According to r2SCAN+rVV10, the reaction Si-F + HBr → Si-Br + HF of one molecule with one Si-F bond in fluorosilicate glass (SiOF) with 7 atomic percent fluorine (model composition Si₃₆F₈O₆₈) (at one 1.58 Å bond picked as typical, with the attacked Si bonded to F at 1.58, O at 1.60, O at 1.60 and O at 1.63 Å, and the leaving F to 1 Si, in the product) (remark: the glass is a bond-switching model) has a Si(attacked)–Br(molecule) distance of 2.18 Å.